Computed values

| formula | space group | system | method | result |
|---|---|---|---|---|
| Ba4Sb2S | No. 139 | - | PET-MAD-S 1.6 (machine-learned potential) | V/N 44 Å³ per atom |
| NbCo3 | No. 139 | - | MVS | theoretical VBM–CBM gap 0.0 eV |
| ordered Hg0.5Zn0.5PbSe0.5Te1.5 | No. 25 | - | HSE06 | theoretical VBM–CBM gap 0.7 eV |
| Nb5CrMn4 | No. 123 | under biaxial strain of -4.5% in the (001) plane | PBEsol | cell length a 2.898 Å; length of lattice vector c 15.72 Å; mass density 9.261 g/cc; average distance from each atom to its closest neighbor 2.580 Å; shortest Cr nearest-neighbour distance 2.596 Å; maximum distance from Cr to its first-shell neighbors 2.596 Å |
| Zr3TaNb8 | No. 160 | +1% biaxial strain parallel to (10-10), zero out-of-plane strain | r2SCAN | average distance from each atom to its closest neighbor 2.901 Å; shortest Zr nearest-neighbour distance 3.182 Å; maximum distance from Zr to its first-shell neighbors 3.457 Å |
| Ti2N2S | No. 164 | - | LDA | electronic DOS in a window of about ±0.2 eV centered on the Fermi energy 0.059 states/eV per atom |
| Ba4Zr3Se10 | I4/mmm | - | GW (G0W0 from HSE06) | theoretical min. direct gap 1.276 eV |
| SnHgZn2S4 | No. 121 | under biaxial strain of -3% in the (001) plane | TASK | orientationally averaged effective hole mass (harmonic average) 1.826 m_e |
| PdSiSe3 | No. 12 | - | PBEsol | theoretical VBM–CBM gap 0.9 eV |
| Fe3Zn | No. 225 | - | PBEsol | V/N 12 Å³ per atom |
| SrPdAuAsSb | P4/nmm | - | MS-B86bl | V/N 23 Å³ per atom |
| CuCN (cuprous cyanide) | No. 183 | - | HSE06+BSE | median optical transition energy 3.908 eV |
| Ba2PtCu | Amm2 | - | HSE06 | V/N 32 Å³ per atom |
| ScGe2BiTe5 | No. 160 | - | rev-vdW-DF2 | electronic DOS in a window of about ±0.2 eV centered on the Fermi energy 0.141 states/eV per atom |
| C10H8Br2Cl2N2Pd | No. 2 | - | r2SCAN+D3(BJ)-ATM | theoretical VBM–CBM gap 2.8 eV |
| C10H8N2O2Se | No. 2 | - | r2SCAN+D3(BJ) | theoretical VBM–CBM gap 2.2 eV |